Simulation summary

Ba2Co2Ge2C (P-1) by DFT-r2SCAN → elastic stiffness C45 0.5 GPa, elastic stiffness C46 5.9 GPa, elastic stiffness C56 -3.1 GPa
Sr₂RhTiO₆ (Fm3̄m, no. 225) by DFT-r2SCAN → Rh local moment 0.48 μB, Ti local moment -0.04 μB, O local moment 0.07 μB
SrMoSiO₅ (C2/c, no. 15) by r2SCAN+U → average Bader volume per Sr atom 16.5 Å^3, average Bader volume per Mo atom 10.7 Å^3, average Bader volume per Si atom 2.9 Å^3, average Bader volume per O atom 14.5 Å^3
HfCuAu4 (C2/m) by DFT-r2SCAN → average Bader volume per Hf atom 12.5 Å^3, average Bader volume per Cu atom 12.1 Å^3, average Bader volume per Au atom 19.6 Å^3
RbNa₂PuBr₆ (R3, no. 146) by DFT-HSE06 → calculated E_gap 3.52 eV
LiAgS4O14 (P-1) by DFT-r2SCAN → EFG tensor eigenvalue Vzz for Li 0.037 ×10²¹ V/m², ηQ(Li) 0.60, magnitude of the Li quadrupole coupling constant 0.036 MHz, frequency of the uppermost Li NQR line 0.019 MHz, EFG tensor eigenvalue Vzz for Ag -8.57 ×10²¹ V/m², ηQ(Ag) 0.47
ScFe₄Zn₈ (I4/mmm, no. 139) by DFT-r2SCAN → ε″ (interband, 0.5 eV) 66, ε″ (interband, 0.75 eV) 45, ε″ (interband, 1 eV) 35, ε″ (interband, 1.25 eV) 28, ε″ (interband, 1.5 eV) 25, ε″ (interband, 2 eV) 21
YCr₄Cm₃O₁₂ (Pm, no. 6) by r2SCAN+U shifted to the HSE06 gap → refractive index in the long-wavelength limit 2.19, optical dielectric constant 4.80, 589 nm refractive index 2.24, double refraction at long wavelengths 0.024, birefringence at 589 nm 0.026, constringence 34